DFT results

Within PBE, a (11-20)-oriented surface of rhombohedral Ga5P3As2 (space group R3m, rhombohedral) (4.0 Å film) is found to have an avg. NN distance rNN of 2.340 Å, a film thickness t from the outermost nuclear positions of 2.631 Å and a smallest interatomic separation of 2.308 Å.
The (010) surface of Si2N2O (space group Cmc21) (8.2 Å film) was studied in LDA, where its avg. NN distance rNN equals 1.641 Å, its film thickness t from the outermost nuclear positions equals 6.916 Å and its smallest interatomic separation equals 1.603 Å.
Within PBEsol, a (100)-oriented surface of monoclinic ScYO3 (space group C2/m, monoclinic) (5.8 Å film) is found to have an avg. NN distance rNN of 2.109 Å, a film thickness t from the outermost nuclear positions of 4.333 Å and a smallest interatomic separation of 2.055 Å.
Within LDA, the (0001) surface of ilmenite-type MgSnO3 (space group R-3) (18.6 Å film) is found to have an avg. NN distance rNN of 2.002 Å, a film thickness t from the outermost nuclear positions of 16.86 Å and a smallest interatomic separation of 1.883 Å.
Within rev-vdW-DF2, a 2D sheet of monoclinic SnGeS2 (space group P2_1/m, monoclinic) (1 layer) is found to have an avg. NN distance rNN of 2.500 Å, a thickness excluding van der Waals radii of 8.272 Å, a unit-cell edge length a of 3.867 Å and a cell parameter along the b axis of 4.298 Å.
Within PBE, a (0001)-oriented surface of rhombohedral GaAlO3 (space group R-3, rhombohedral) (8.9 Å film) is found to have an avg. NN distance rNN of 1.870 Å, a film thickness t from the outermost nuclear positions of 6.972 Å and a smallest interatomic separation of 1.790 Å.
Within r2SCAN, a (010)-oriented surface of orthorhombic Lu2AlGaB8 (space group Amm2, orthorhombic) (4.6 Å film) is found to have an avg. NN distance rNN of 1.951 Å, a film thickness t from the outermost nuclear positions of 3.579 Å and a smallest interatomic separation of 1.645 Å.
Within PBE, a (001)-oriented surface of bcc iron (4.3 Å film) is found to have an avg. NN distance rNN of 2.448 Å, a film thickness t from the outermost nuclear positions of 2.816 Å and a smallest interatomic separation of 2.448 Å.
A (11-20)-oriented surface of greenockite (cadmium sulfide) (6.2 Å film) was studied in PBEsol, where its avg. NN distance rNN equals 2.471 Å, its film thickness t from the outermost nuclear positions equals 4.397 Å and its smallest interatomic separation equals 2.442 Å.
Within r2SCAN+D3(BJ), a sheet of NiGa2S4 (space group P-3m1) (1 layer) (remark: not the ground state) is found to have an avg. NN distance rNN of 2.259 Å, a thickness excluding van der Waals radii of 8.833 Å and a unit-cell edge length a of 3.608 Å.
A 2D sheet of rhombohedral WSTe (space group R3m, rhombohedral) (3 layers) was studied in PBE+D3(BJ), where its avg. NN distance rNN equals 2.524 Å, its thickness excluding van der Waals radii equals 16.25 Å and its mean interlayer d-spacing equals 6.423 Å.
A (11-20)-oriented surface of rhombohedral Cd2Hg2SeTe3 (space group R3m, rhombohedral) (9.3 Å film) was studied in r2SCAN, where its avg. NN distance rNN equals 2.714 Å, its film thickness t from the outermost nuclear positions equals 7.517 Å and its smallest interatomic separation equals 2.594 Å.